compound	space group	case	theory	remark	result
tetragonal SrTiO₃	I4/mcm	Co_Ti, μ_tot(q = -1) = 4 μB, μ_tot(q = -2) = 3 μB	HISS + one-dimensional multiphonon theory with HSE06 coupling	depends on the cell's size; may include a distortion of the host itself; such values missed their lab check badly, and real capture can be far faster	direct multiphonon capture cross-section at 300 K (electron capture at charge -1) 1.7e-17 cm²
C1 Nb1	Fm-3m	Nᵢ, another low-energy configuration, substitutional N on the C sublattice with the ejected C left off-lattice, N with 6 Nb and 1 C neighbors and 0.21 Å from the closest C site of the perfect crystal	r2SCAN meta-GGA	rough, from a coarse k-mesh	relaxation volume 8.0 Å³
reaction Al(C2H5)2(Cp)* → Al(C2H5)(Cp)* + C2H5* on Al-terminated RuAl(100)	-	-	harmonic transition-state theory on optB88-vdW//rev-vdW-DF2	the same calculation in rev-vdW-DF2 missed its lab check on barriers; an adsorbate's ring lies on the surface, and has nearly left its metal	log10 of the forward rate constant in s⁻¹ (200 °C) 4.3; log10 of the forward rate constant in s⁻¹ (300 °C) 5.8; log10 of the forward rate constant in s⁻¹ (400 °C) 6.9
amorphous In-Ga oxide (In:Ga = 1:5)	-	O atom (bonded to 1 In and 2 Ga; to 3 Ga without the defect; 2.06 Å from the defect) at an O vacancy holding one H (charge +1; as H on metal; the missing O was bonded to 1 In and 2 Ga; nearest metals Ga at 1.7 Å, In at 2.2 Å, Ga at 2.8 Å, Ga at 3.0 Å and Ga at 3.3 Å)	r2SCAN meta-GGA	not checked against measurements; a learned potential made the glass; includes a lasting rearrangement of the glass; without the cell's charged background, about 0.2 eV higher per unit of positive charge; with the core hole its sign may differ	initial-state O 1s binding-energy shift (relative to its element's mean in the defect-free film) -0.22 eV; initial-state O 1s binding-energy shift (relative to the same atom without the defect) -0.05 eV
bulk AlSb (F-43m) in which Se substitutes for 6.25% of the Sb (N_Se = 1.1×10²¹ cm⁻³)	-	periodically arranged neutral impurities, cell dimensions from r2SCAN+rVV10 for the undoped crystal, no spin-orbit interaction	LAK on r2SCAN geometries	the same calculation in HSE06 missed its lab check	calculated change in the band gap (undoped host with as many electrons in jellium) -0.004 eV
organosilicate glass (SiCOH) with CH2 as a quarter of its bridges (modelled as Si32C16O48H32)	-	reaction Si-O + H2S → Si-SH + H-O of one molecule with one Si-O bond, at one 1.63 Å bond picked as typical, with the attacked Si bonded to 4 O, and the leaving O to 2 Si at an angle of 144° to the bond	PBE0-D3(BJ) on r2SCAN+rVV10 geometries	the same calculation in r2SCAN+rVV10 missed its lab check on reaction energies; the glass is a bond-switching model	reaction energy (from the free gas and the empty glass, negative if favourable) 1.96 eV
AP-stacked heterobilayer of GaSe-structured AlSe over SnS₂ with the AbC AccA stacking sequence	-	site letters run upward, cations lowercase and anions uppercase, layers constrained to equal in-plane lattice constants	DFT-LDA	not checked against measurements	valence band maximum relative to the vacuum above -5.989 eV; conduction band minimum relative to the vacuum above -5.283 eV
(CH₃)₃CNH₂ adsorbed on the (111) face of iridium already covered with 1.9 cyclopentadienyl ligands per square nanometer	-	slab cell with a surface area of 1.61 nm²	rev-vdW-DF2	this method missed its lab check on clean surfaces; the layer has a lower arrangement that the search missed	adsorption energy (negative if bound) -1.33 eV